Calculations on the Mo1 Ni1 Pd1 Pt1 (110) surface in P4mm (film 5.7 angstroms in thickness) with EV93 yield a work function Φ of 4.2 eV. Calculations on a thin (100)-oriented layer of Au4 In1 Pd1 (with a thickness of about 9 Å, orientation given in the ordered crystal's own axes) with PBEsol yield a work function Φ of 5.1 eV. With LDA, we obtain for Al1 Li1 Se2 in I4̄2d an average volume per atom of 22 Å^3/atom. With PBEsol, we obtain for the S4 Ti5 (110) surface in I4/m (film 13.2 angstroms in thickness) a work function Φ of 3.6 eV.